calcium nickel silicide (CaNi$_2$Si$_2$) (I4/mmm); HSE (remark: not checked against measurements; this method has a lower state, which isn't used); total Fermi surface area, summed over both spins: 32.6 Å⁻²; ⟨v$_F$⟩: 7.45 ×10⁵ m/s; electronic density of states at the Fermi energy, N(E$_F$): 0.426 states/(eV atom)
Li2Pt (P6/mmm); RPBE (remark: not checked against measurements; the lattice has imaginary phonons at 295 K in one or more functionals); total Fermi surface area, summed over both spins: 22.1 Å⁻²; ⟨v$_F$⟩: 9.03 ×10⁵ m/s; electronic density of states at the Fermi energy, N(E$_F$): 0.239 states/(eV atom)
Ti$_2$SnC MAX phase (P6$_3$/mmc); r2SCAN + spin-orbit coupling (remark: not checked against measurements); total Fermi surface area, summed over both spins: 23.2 Å⁻²; ⟨v$_F$⟩: 5.69 ×10⁵ m/s; electronic density of states at the Fermi energy, N(E$_F$): 0.416 states/(eV atom)
B20 PdAl; r²SCAN (remark: not checked against measurements); total Fermi surface area, summed over both spins: 16.6 Å⁻²; ⟨v$_F$⟩: 6.70 ×10⁵ m/s; electronic density of states at the Fermi energy, N(E$_F$): 0.246 states/(eV atom)
NiAs-type NiBi (P63/mmc); RPBE (remark: not checked against measurements); total Fermi surface area, summed over both spins: 33.5 Å⁻²; ⟨v$_F$⟩: 7.06 ×10⁵ m/s; electronic density of states at the Fermi energy, N(E$_F$): 0.729 states/(eV atom)
D022 Al$_3$Hf, D022 structure; LAK (remark: not checked against measurements); total Fermi surface area, summed over both spins: 20.2 Å⁻²; ⟨v$_F$⟩: 8.16 ×10⁵ m/s; electronic density of states at the Fermi energy, N(E$_F$): 0.278 states/(eV atom)
copper sulfide (CuS$_2$) (Pnnm); HSE (remark: not checked against measurements); total Fermi surface area, summed over both spins: 25.1 Å⁻²; ⟨v$_F$⟩: 7.41 ×10⁵ m/s; electronic density of states at the Fermi energy, N(E$_F$): 0.352 states/(eV atom)
nickel zinc antimonide (NiZnSb) (F$\bar{4}$3m); r²SCAN (remark: not checked against measurements); total Fermi surface area, summed over both spins: 31.0 Å⁻²; ⟨v$_F$⟩: 9.23 ×10⁵ m/s; electronic density of states at the Fermi energy, N(E$_F$): 0.361 states/(eV atom)
CrB-type VB (Cmcm); GGA-PBEsol (remark: not checked against measurements); total Fermi surface area, summed over both spins: 24.0 Å⁻²; ⟨v$_F$⟩: 4.56 ×10⁵ m/s; electronic density of states at the Fermi energy, N(E$_F$): 0.303 states/(eV atom)
hexagonal RhB; RPBE (remark: not checked against measurements); total Fermi surface area, summed over both spins: 16.5 Å⁻²; ⟨v$_F$⟩: 8.04 ×10⁵ m/s; electronic density of states at the Fermi energy, N(E$_F$): 0.139 states/(eV atom)
C14 Cu$_2$Cd; GGA-PBEsol (remark: not checked against measurements); total Fermi surface area, summed over both spins: 32.8 Å⁻²; ⟨v$_F$⟩: 9.06 ×10⁵ m/s; electronic density of states at the Fermi energy, N(E$_F$): 0.355 states/(eV atom)
nickel copper antimonide (NiCuSb$_2$) (P$\bar{3}$m1); HSE (remark: not checked against measurements); total Fermi surface area, summed over both spins: 25.7 Å⁻²; ⟨v$_F$⟩: 11.0 ×10⁵ m/s; electronic density of states at the Fermi energy, N(E$_F$): 0.285 states/(eV atom)
calcium copper silicide (CaCu$_2$Si$_2$) (I4/mmm); TASK (remark: not checked against measurements); total Fermi surface area, summed over both spins: 24.6 Å⁻²; ⟨v$_F$⟩: 9.31 ×10⁵ m/s; electronic density of states at the Fermi energy, N(E$_F$): 0.270 states/(eV atom)
L12 TiRh$_3$; GGA-PBEsol (remark: not checked against measurements); total Fermi surface area, summed over both spins: 44.5 Å⁻²; ⟨v$_F$⟩: 5.33 ×10⁵ m/s; electronic density of states at the Fermi energy, N(E$_F$): 0.857 states/(eV atom)
Heusler Cu$_2$ZrAl (Fm$\bar{3}$m); LAK (remark: not checked against measurements); total Fermi surface area, summed over both spins: 24.6 Å⁻²; ⟨v$_F$⟩: 7.62 ×10⁵ m/s; electronic density of states at the Fermi energy, N(E$_F$): 0.299 states/(eV atom)
magnesium palladium phosphide (MgPd$_5$P) (P4/mmm); RPBE (remark: not checked against measurements); total Fermi surface area, summed over both spins: 16.2 Å⁻²; ⟨v$_F$⟩: 6.02 ×10⁵ m/s; electronic density of states at the Fermi energy, N(E$_F$): 0.286 states/(eV atom)